{"compound": "B4AsP3", "space_group": "I-42m, No. 121", "method": "DFT (r2SCAN)", "magnetization M [Bohr magnetons per atom]": 0.00}
{"compound": "NaCo3O6", "space_group": "Cmcm, No. 63", "method": "DFT (r2SCAN)", "remark": "the magnetic order is undecided", "magnetization M [Bohr magnetons per atom]": 0.00}
{"compound": "Ti14W4B4C17", "space_group": "R-3m, No. 166", "method": "DFT (PBEsol)", "magnetization M [Bohr magnetons per atom]": 0.00}
{"compound": "LaB7C3N4", "space_group": "P6_3/m, No. 176", "method": "DFT (r2SCAN)", "magnetization M [Bohr magnetons per atom]": 0.00}
{"compound": "Na2Zr2In2N", "space_group": "P-3m1", "method": "r2SCAN+rVV10", "magnetization M [Bohr magnetons per atom]": 0.00}
{"compound": "AgAuIn2Te4", "space_group": "I-42m, No. 121", "method": "r2SCAN+rVV10", "magnetization M [Bohr magnetons per atom]": 0.00}
{"compound": "ZnGeN2", "space_group": "P-4m2, No. 115", "method": "hybrid DFT (HSE06)", "magnetization M [Bohr magnetons per atom]": 0.00}
{"compound": "NaSb2Te4", "space_group": "R-3m, No. 166", "method": "r2SCAN+rVV10", "magnetization M [Bohr magnetons per atom]": 0.00}
{"compound": "CuAl5O8", "space_group": "P4332", "method": "DFT (r2SCAN)", "magnetization M [Bohr magnetons per atom]": 0.00}
{"compound": "LuAP (LuAlO3)", "method": "hybrid DFT (HSE06)", "magnetization M [Bohr magnetons per atom]": 0.00}
{"compound": "Ac4Ni3Ir", "space_group": "Pmm2, No. 25", "method": "DFT (r2SCAN)", "magnetization M [Bohr magnetons per atom]": 0.00}
{"compound": "Rb2CdO2", "space_group": "I4/mmm, No. 139", "method": "DFT (r2SCAN)", "magnetization M [Bohr magnetons per atom]": 0.00}
{"compound": "CuZr3S6", "space_group": "P31m, No. 157", "method": "DFT (r2SCAN)", "magnetization M [Bohr magnetons per atom]": 0.00}
{"compound": "Hf2PS2", "space_group": "P6_3/mmc, No. 194", "method": "r2SCAN+rVV10", "magnetization M [Bohr magnetons per atom]": 0.00}
{"compound": "B6O", "space_group": "Cmcm, No. 63", "method": "DFT (r2SCAN)", "magnetization M [Bohr magnetons per atom]": 0.00}
{"compound": "Pr4Y3Ni3", "space_group": "P6_3mc, No. 186", "method": "DFT (r2SCAN)", "remark": "4f moments left out", "magnetization M [Bohr magnetons per atom]": 0.00}